{"compound": "CdGa4Bi4S", "space_group": "R3m", "system": "gap: HSE06", "method": "an index that was given by hand", "remark": "with an index that was given by hand", "two-pitch best-focus delta of the mask [nm]": 6.3, "thickness needed to block 193 nm light to OD 3 [nm]": 51, "dense L/S contrast of the mask [%]": 94.7, "refractive index n of the film at 193 nm": 1.80, "k_film(193 nm)": 2.10}